1. Ta4NbW5 intermetallic (P4/mmm): PET-MAD-S 1.6 (machine-learned potential) arithmetic mean of the Voigt and Reuss shear moduli 58.11 GPa, E_VRH 157.5 GPa, elastic stiffness constant C11 247.9 GPa, elastic stiffness constant C12 146.8 GPa, elastic stiffness constant C13 147.4 GPa, elastic stiffness constant C33 247.6 GPa